First-principles data

According to GGA-PBEsol, C3Ta2Zr (Immm, no. 71) (remark: without LO-TO splitting) has an ω_max(Γ) of 641 1/cm. According to B1WC, Fr2MoCuI6 (Fm-3m) (remark: not the ground state) has a highest spin magnetic moment among all atomic sites of 2.519 Bohr magnetons. According to rVV10, AgCl12Ta2 (P-1, no. 2) has a near-Fermi-level density of states (DOS, window half-width ≈ 0.4 eV) of 0.259 states/eV per atom, a G_H of 9.51 GPa, a VRH-averaged elastic modulus E of 24.46 GPa and a ν_H of 0.286. At the HSE level, AlN3Sc2 (Immm, no. 71) (at 6 GPa) shows a calculated E_g of 1.52 eV. At the DFT-LDA level, Br2GaI (P63/mmc, no. 194) (remark: doubtful: it relaxed to a cell whose proportions differ from the given one's by over 8%) shows a volume of 34.8 Å^3/atom. According to MACE-MPA-0 (machine-learned potential), BaSrPt2Ga2 (P-3m1) has a minimum optical phonon frequency ω_min at the Γ point (imaginary modes negative) of 43.60 1/cm. According to HISS, Au4SbSn (P4mm, no. 99) has a calculated E_g of 0.00 eV. At the GGA-PBEsol level, ordered MnRu2Al1.5In1.5 (I4/mmm, no. 139) (on the lattice of Mn2Fe4Al3In3) (remark: doubtful: it relaxed to a cell whose proportions differ from the given one's by over 8%) shows a minimum optical phonon frequency ω_min at the Γ point (imaginary modes negative) of 87.20 1/cm. At the vdW-DF2 level, LaY3C8 (Immm) (remark: doubtful: it includes the strain energy of another functional's geometry) shows a ΔE_f of -0.53 eV atom⁻¹. At the DFT-LDA level, NbRuCo2 (P4/mmm) shows a volume of 12.2 Å^3/atom. According to mBEEF, GaKO2 (I-42d, no. 122) has a directional harmonic mean hole mass ⟨1/m_h*⟩⁻¹ of 2.703 m_e. According to r²SCAN, O8Si2TaY (I-4, no. 82) has a directional harmonic mean hole mass ⟨1/m_h*⟩⁻¹ of 1.593 m_e.